Calculated properties

| Compound | System | Functional | Remark | Oxygen-17 quadrupolar coupling C_Q [MHz] |
|---|---|---|---|---|
| a-InGaZnO4 at a low density of 5.53 g/cm³ | O atom (bonded to 4 In at 2.05 to 2.25 Å), undefected host, quenched structure no. 5 | HSE06 on r2SCAN geometries | such values missed their lab check; a learned potential made the glass | -1.68 |